Simulation summary

Bi2Sr2O2S3 (space group C2/m), substitutional P on the S site (P_S) (10-fold site), 1 in every 9 substituted; r2SCAN; a-axis lattice constant: 13.14 angstrom; unit cell dimension b: 3.972 angstrom; lattice parameter c: 9.533 angstrom; ⟨dNN⟩ (dopant site, 10-fold coordination): 3.144 angstrom; change in average atomic volume: -0.197 %
MnCoGe (space group P63/mmc), (10-10) surface, 3.5 Å film; r2SCAN (remark: doubtful); WF: 4.3 eV